Calculations on LaRhSn2 in No. 12 with r2SCAN+SOC yield an electronic DOS in a window of about ±0.4 eV centered on the Fermi energy of 0.451 states/eV per atom. Calculations on a Cd atom occupying an In lattice site in Pd4In3Al in No. 146 (1-in-12 replacement) with r2SCAN+SOC yield an electronic DOS in a window of about ±0.4 eV centered on the Fermi energy of 0.333 states/eV per atom. Calculations on an As atom occupying a Sb lattice site in Ba2SbTe5 in No. 107 (1-in-4 replacement) with optB88-vdW yield an electronic DOS in a window of about ±0.4 eV centered on the Fermi energy of 0.280 states/eV per atom. Calculations on a Pb atom occupying a Ga lattice site in AuGa in No. 62 (1-in-16 replacement) with r²SCAN yield an electronic DOS in a window of about ±0.4 eV centered on the Fermi energy of 0.271 states/eV per atom. With r²SCAN, we obtain for LaNiO3 in R-3c an electronic DOS in a window of about ±0.4 eV centered on the Fermi energy of 0.116 states/eV per atom, a spin polarisation of the electronic states near the Fermi level of 92.78 % and a largest atomic spin magnetic moment of 1.006 μ_B. With GGA-PBEsol, we obtain for a Mo atom occupying a Cr lattice site in TaCr2 in No. 227 (1-in-16 replacement) an electronic DOS in a window of about ±0.4 eV centered on the Fermi energy of 1.056 states/eV per atom. With HISS, we obtain for Hf3V8Mo in No. 8 an electronic DOS in a window of about ±0.4 eV centered on the Fermi energy of 1.228 states/eV per atom. Calculations on LaZnIn in No. 12 with r2SCAN+D3(BJ) yield an electronic DOS in a window of about ±0.4 eV centered on the Fermi energy of 0.574 states/eV per atom. With r²SCAN, we obtain for a Si atom occupying a Ga lattice site (site 2 of 3) in Y2IrPd3Ga4 in No. 115 (1-in-12 replacement) an electronic DOS in a window of about ±0.4 eV centered on the Fermi energy of 0.500 states/eV per atom. Calculations on N substituting for O in OsOCl2 in Immm (1 in 9) with rVV10 yield an electronic DOS in a window of about ±0.4 eV centered on the Fermi energy of 0.238 states/eV per atom. With r2SCAN+D3(BJ)-ATM, we obtain for Ca2Ir2O7 in No. 141 an electronic DOS in a window of about ±0.4 eV centered on the Fermi energy of 0.645 states/eV per atom. Calculations on BaSr5Mg4 in No. 123 with r²SCAN yield an electronic DOS in a window of about ±0.4 eV centered on the Fermi energy of 1.010 states/eV per atom.